DFT results

orthorhombic Ca$_{2}$TlSbTe$_{4}$ (Cmmm) / mBJ / computed band gap in mBJ: 0.63 eV
tetragonal LiSbS$_{2}$ (P4$_{1}$2$_{1}$2) / r2SCAN+rVV10 / energy above competing phases: 14 meV/atom
monoclinic CdCs$_{2}$P$_{2}$O$_{7}$ (C2/c) / HSE06 / computed band gap: 5.7 eV
orthorhombic AgNdPo$_{2}$ (P2$_{1}$2$_{1}$2$_{1}$) / r²SCAN (remark: 4f levels left out) / computed band gap: 0.8 eV
Y2Ni2Sn (Immm) / a learned potential, Reuss's bound at 300 K, on a structure that the potential relaxed and DFT didn't / Reuss bulk modulus at 300 K by a learned potential: 93.5 GPa
Cu3Ge4Te2I7 (P3m1) / HSE06+D3 / computed least direct gap: 1.06 eV / density: 5.88 g/cm³
Ag3Zn2SbO6 (C2/m) / r2SCAN+rVV10 / net magnetic moment: 0.0 μB per atom
tetragonal TlKCl$_{2}$ (P4/nmm) / optB86b-vdW / formation energy: -1.6 eV per atom
hexagonal Bi$_{3}$NiZr$_{5}$ (P6$_{3}$/mcm) / PBEsol / mean linear thermal expansion at 300 K in the full quasi-harmonic approximation by PBEsol: 11.5 10⁻⁶/K / share of the other modes' expansion at 300 K that stiffening modes cancel, by PBEsol: 0.0 %
hexagonal Mo$_{3}$CuTe$_{3}$ (P6$_{3}$/m) / r2SCAN+rVV10 / volume: 24 Å³ per atom
tetragonal PaBiO$_{4}$ (I4$_{1}$/amd) / r²SCAN / net magnetic moment: 0.0 μB per atom
TlBaO3 (Imma) / r2SCAN, for the best-conducting or the mean polarisation / energy of the lowest plasmon for the best-conducting or the mean polarisation: 2.53 eV
tetragonal Tl$_{5}$S$_{2}$I (I4/mcm) / r2SCAN, averaged at 300 K / mean hole mass: 0.47 mₑ
monoclinic RhSbAs (P2$_{1}$/c) / r²SCAN / volume: 20 Å³ per atom
FeSi-type AlPd / r²SCAN / density: 7.70 g/cm³ / cohesive energy: 4.77 eV/atom / states at Fermi level: 0.255 per eV per atom [experiment: AlPd (rhombohedral, R-3): density 7.75 g/cm³ (298 K, X-ray density, X-ray diffraction)]
AgGaSiSe4 (Pc) / HSE06 / computed band gap: 2.7 eV [experiment: AgGaSiSe4 (orthorhombic): band gap 2.42 eV (100 K)]
rhombohedral AcYSe$_{2}$ (R3m) / r2SCAN, from the optical spectrum / plasma energy of the free electrons: 2.35 eV
WNiPt (Imm2) / r²SCAN / formation energy: -0.2 eV per atom
rhombohedral InCoAc$_{2}$O$_{6}$ (R$\bar{3}$) / r2SCAN+U / computed band gap: 2.4 eV
Li3TlHgTe3 (Pmm2) / r2SCAN+rVV10 / density: 6.11 g/cm³ / energy above competing phases: 56 meV/atom / cohesive energy: 2.65 eV/atom
triclinic Ti$_{3}$H$_{4}$Se$_{8}$ (P$\bar{1}$) / r2SCAN+D4 / volume: 22 Å³ per atom
ZrNiPt2 (P4/mmm) / r²SCAN / resistivity at 300 K: 13 μΩ cm
rhombohedral In$_{3}$AsTe$_{3}$ (R3m), temperature: 300, bands: hse06, carriers: holes, doping: 19 / phonons at Γ and the response to a field (r2SCAN+rVV10) / static permittivity, as AMSET was given it: 13.3 / polar phonon's effective energy: 19 meV
hexagonal HfSb (P6$_{3}$/mmc), element: Sb / PBEsol, harmonic / lowest optical phonon at Γ (negative if imaginary) by PBEsol: 125 cm⁻¹ / highest phonon at Γ without the LO shift by PBEsol: 175 cm⁻¹ / lowest phonon among the waves that double the cell (negative if imaginary) by PBEsol: -11 cm⁻¹ / most imaginary phonon (negative, or 0 if there is none) by PBEsol: -11 cm⁻¹ / top of the phonon spectrum by PBEsol: 184 cm⁻¹